First-principles data

TM predicts that rhombohedral ordered In<sub>1.5</sub>Al<sub>0.5</sub>O<sub>3</sub> (R-3, No. 148) has a volume of 12.0 Å³ per atom. PET-OMAD-S (machine-learned potential) gives cubic V<sub>3</sub>RuN (Pm-3m, No. 221) a volume of 11.6 Å³ per atom.